Formula  Space group  System  Method  Remark  Electron affinity [eV]
tetragonal Ag2HgSiTe4(100) slab  I-42m  film 6.3 angstroms in thickness  DFT (PBEsol)  -  4.1
MnP2S5SeSn  -  free-standing 2D crystal  r2SCAN meta-GGA  doubtful  4.0
orthorhombic AlAs2In2P(010) slab  Imm2  film 6.2 angstroms in thickness  r2SCAN meta-GGA  -  4.4
Janus PtSSe  P3m1  sheet, 2 layers  DFT-LDA  doubtful  4.3